First-principles data

PET-MAD-S 1.6 (machine-learned potential) run on Sc3Pd2In3 [P-62m] finished: volume = 20.2 Å³/atom